Computed values

| compound | space group | functional | calculated minimum vertical gap between the valence and conduction bands [eV] |
|---|---|---|---|
| PbTa2O6 | P4/mmm | HSE06 | 2.90 |